BPSG with an atomic ratio B:P:Si = 3:2:14 (modeled as Si₂₈B₆P₄O₇₅), reaction B-O + CH3OH → B-OCH3 + H-O of one molecule with one B-O bond, encounter complex before reaction at one bond taken as typical, 1.36 Å long, attacked B 3-fold coordinated by O, leaving O attached to 1 B and 1 Si at 124° from the bond
functional: r2SCAN+rVV10
remark: the glass is a bond-switching model
leaving-group distance d(B–O_lg) at the attacked B: 1.36 Å
interatomic distance from the attacked B center to the O of the reacting molecule: 4.75 Å
separation between the incoming molecule's O and the transferred H: 0.97 Å
internuclear distance r from the migrating H to the leaving-group O: 4.77 Å